Calculated properties

Calculations on SrCaAuSb (#216) (+1.5% uniaxial strain along [100]) with PET-OMAD-S (machine-learned potential) yield an energy difference ΔE with respect to the unstrained lattice of 0.984 meV/atom and a σ_uniaxial (tensile > 0) of 0.758 GPa. With r2SCAN, we obtain for BaMgBiF (P4/nmm) (-1% biaxial strain in the (001) plane) an energy difference ΔE with respect to the unstrained lattice of 1.182 meV/atom and a mean in-plane stress σ∥ (positive = tensile) of -0.711 GPa.